The (010) surface of Ca3Au2Bi2 (Cmmm) (ending in half a plane of Ca over Bi) was studied in r²SCAN+rVV10, where its outer atoms move out from slab middle (Ca) equals -0.56 Å.

Within r²SCAN+U+rVV10, the (001) facet of CrOF (Pmmn) (F termination above Cr, from the bulk band edges) is found to have an electron affinity of 4.97 eV.

Within r2SCAN, the (001) facet of LaCrS3 (Pnma) (S termination above La) is found to have an outer atoms move out from slab middle (S) of 0.03 Å.

Within r2SCAN, the (011) facet of YAg2CuF8 (P-1) (F termination above Cu and, on the other side, AgF termination above F) is found to have a mean surface energy of 0.40 J/m² and a mean tensile surface stress averaged over directions of 1.0 N/m.

The Ge_{Ga}–Zr_{Ga} center in monoclinic Ga2O3 was studied in HSE06, where its net spin moment (charge +2) equals 0 μB.

A disordered solid solution of Al2.5Ni1.5C3 (R-3m) was studied in r2SCAN, where its mixing energy equals 170.3 meV/atom, its interaction parameter equals 1.272 eV per shared site, its density equals 4.15 g/cm³ and its volume above Vegard's law equals 1.5 %.

NaCl·2H2O (P21/c) was studied in r²SCAN+rVV10, where its layer thickness between outermost nuclei equals 4.88 Å, its layer strain when freed equals -2.6 %, its layer spacing in the crystal equals 5.68 Å and its shortest contact between layers equals 2.20 Å.

Mg on La's site in La3InO6 (Cmc21) (site 8b at 0.2 0.39 0.04) was studied in r²SCAN with HSE06 band edges (remark: further charges may be stable), where its transition level above valence band (+1/-1) equals 1.41 eV and its transition level below conduction band (+1/-1) equals 2.87 eV.

The (001) facet of NbAs2 (C2/m) (As termination above Nb) was studied in r2SCAN, where its work function equals 5.01 eV.

Within HSE06, the (11-20) facet of Na2PtC2 (P-3m1) (Na2PtC2 termination above Na2PtC2, from the bulk band edges) is found to have an ionization potential of 4.46 eV.

Within r2SCAN, v_{O} (q = 0) in Ta9VO25 (I-4) (8g site at (0.06, 0.43, 0.49), under O-rich conditions) is found to have a unrelaxed formation energy of 5.73 eV and a change of net moment of 2 μB.

Within r2SCAN, N interstitial migration in InGaZnO4 (ordered crystalline, charge state -1) (remark: this method missed its lab check) is found to have a migration barrier (along [0 1 0]) of 1.14 eV.

Er on Ca's site in CaGe(BO3)2 (R-3) was studied in r²SCAN with HSE06 band edges (remark: 4f levels left out), where its transition level above valence band (+1/-1) equals 5.17 eV and its transition level below conduction band (+1/-1) equals 1.53 eV.

Within r²SCAN with HSE06 band edges, F on O's site in Ge(SeO3)2 (P21/c) (site 4e at 0.29 0.71 0.59) is found to have a transition level above valence band (+1/0) of 2.69 eV, a transition level below conduction band (+1/0) of 3.14 eV, a transition level above valence band (0/-1) of 4.19 eV and a transition level below conduction band (0/-1) of 1.64 eV.

Within r2SCAN, the (01-1) facet of Ca4ZrTi3Si4O20 (P-1) (O termination above O and Ca2Si2O2) is found to have a surface energy of 1.34 J/m2.

Within r2SCAN, Cu at infinite dilution in rock-salt VN (Fm-3m) (remark: it replaces V; with a chemical potential of -1.42 eV for the replaced atom) is found to have a heat of solution from its element of 2.17 eV.

Within HSE06, the (001) surface of CsNb(PO4)2 (C2/m) (ending in half a plane of Cs over O, from the bulk band edges) is found to have an ionization potential of 6.67 eV.

Within HSE06, C_{O} in Ba8In8O19 (Cm) (4b site (0.28, 0.39, 0.22)) is found to have a transition level above valence band (+1/0) of 1.98 eV, a transition level below conduction band (+1/0) of 0.53 eV, a transition level above valence band (0/-2) of 2.11 eV and a transition level below conduction band (0/-2) of 0.40 eV.

N_{Ge} in 4H-Ge (Wyckoff 4f, x = 1/3, y = 2/3, z = 0.16, chemical potentials most favourable to this defect) was studied in r²SCAN with HSE06 band edges, where its formation energy with Fermi level at valence band top (charge +1) equals 3.35 eV and its formation energy with Fermi level at valence band top (charge -1) equals 3.63 eV.

The (110) surface of Ba4Ti3O10 (Fmm2) (ending in half a plane of O over half a plane of O, BaO, Ti, half a plane of O and BaO) was studied in r2SCAN, where its surface energy equals 1.08 J/m2.

Si_{B} in LaSiBO5 (P31) was studied in DD-RSH-CAM, where its transition level above valence band (+1/-1) equals 6.61 eV and its transition level below conduction band (+1/-1) equals 2.56 eV.

Within r²SCAN with HSE06 band edges, Y_{Al} in YAlO3 perovskite (remark: further charges may be stable) is found to have a zero phonon line (electron capture at charge +1) of 6.46 eV, a relaxation energy (electron capture at charge +1) of 1.38 eV, a mean phonon energy (electron capture at charge +1) of 70 meV, a lower bound on the Huang Rhys factor (electron capture at charge +1) of 19.6, a classical barrier to nonradiative capture (electron capture at charge +1) of 4.68 eV and an emission peak if radiative (electron capture at charge +1) of 5.08 eV.

V_{Ti} (q = 0) in orthorhombic CaTiO3 (Pnma) (Ti-rich chemical potentials) was studied in r2SCAN, where its change of net moment equals 0.0 μB.

P_{S} in SnS2 (R-3m) (crystallographic site 6c, frac. coords. [0, 0, 0.25]) was studied in r²SCAN+rVV10 with HSE06 band edges (remark: further charges may be stable), where its emission width at 300 K (hole capture at charge -1) equals 0.34 eV.